DFT results

## YMgPtAu (space group F-43m)
r²SCAN results
mean Bader basin volume (Y): 13.9 Å³
mean Bader basin volume (Mg): 6.2 Å³
mean Bader basin volume (Pt): 30.0 Å³
mean Bader basin volume (Au): 28.3 Å³

## S8 Ti4 V1 (space group R-3m)
r²SCAN results
mean Bader basin volume (Ti): 9.0 Å³
mean Bader basin volume (V): 10.5 Å³
mean Bader basin volume (S): 24.0 Å³